Computed values

At the DFT-PBEsol level, CuGaO2 (R3m) (+3% biaxial strain in the (0001) plane) shows a mean magnitude of the group velocity on the Fermi surface of 1.958 10⁵ m/s, an energy difference ΔE with respect to the unstrained lattice of 16.09 meV/atom and a half-trace of the in-plane stress tensor (compression negative) of 7.527 GPa.

At the DFT-PBE level, orthorhombic BaCdSn₂ (Amm2) (remark: doubtful) shows a mean magnitude of the group velocity on the Fermi surface of 6.024 10⁵ m/s.